Calculated properties

r2SCAN meta-GGA predicts that the (0001) surface of KPt2S3 (R-3m) (ending in K over 3 S) has a direction-averaged surface stress (tensile positive) of 0.2 N/m.
r2SCAN+U gives Sr2Ti6O13 (100) (#12) (terminated by half a plane of O over Sr) a direction-averaged surface stress (tensile positive) of -0.1 N/m.
r2SCAN+rVV10 gives PdTe5 (10-1) (#10) (terminated by half a plane of Te over Te and PdTe2) a direction-averaged surface stress (tensile positive) of 0.5 N/m.
r2SCAN meta-GGA predicts that Y(SeO3)F (100) (#11) (terminated by F over Se) has a direction-averaged surface stress (tensile positive) of 0.8 N/m.